Calculated properties

At the r2SCAN level, Cl substituting for Cu at the (112)[1-10] symmetric tilt grain boundary in θ-CuAl2 (substituting for Cu 1.3 Å from the boundary plane, one solute atom per 0.83 nm²) (remark: not checked against measurements; the solute relaxes over 1 Å off that site) shows a segregation energy from substitutional solution in the CuAl$_{2}$ bulk (negative when the solute is bound) of -0.84 eV. According to r2SCAN, Cu substituting for Al at the coincidence interface of Al-terminated θ-CuAl2(001) with Ti(0001) (substituting for Al 1.3 Å from the interface plane, one antisite atom per 1.08 nm², matched at 3:15 surface cells, rotated by 15°, Ti strained by 0.1% and -3.6%) (remark: not checked against measurements; an idealized interface, with no sites tried inside the Ti; the partner has distorted; may not be fully relaxed; the host has moments that may be an artifact; the interface was relaxed in a higher electronic state) has a segregation energy from substitutional solution in the CuAl$_{2}$ bulk (negative when the solute is bound) of -0.28 eV. At the PBEsol level, S substituting for Al at the coincidence interface of Al-terminated θ-CuAl2(001) with O-terminated α-quartz SiO2(0001) (one impurity atom per 1.08 nm², near-coincidence match of 3:5 surface cells, in-plane rotation 15°, misfit accommodated by straining SiO$_{2}$ 3.5% and -0.4%) (remark: not checked against measurements; an idealized interface, with no sites tried inside the SiO2; the partner has distorted) shows an energy change on moving the solute from a substitutional site in bulk CuAl$_{2}$ to the most stable segregation site of -1.59 eV. At the r2SCAN level, Cu substituting for Al at the metastable form of the coincidence interface of Al-terminated θ-CuAl2(001) with Ta-terminated WC-type TaN(0001) (substituting on the most compressed Al site, one antisite atom per 1.08 nm², matched at 3:15 surface cells, rotated by 15°, TaN strained by 0.1% and -3.7%) (remark: not checked against measurements; an idealized interface, with no sites tried inside the TaN; the clean interface may be only metastable) shows a segregation energy from substitutional solution in the CuAl$_{2}$ bulk (negative when the solute is bound) of 0.00 eV.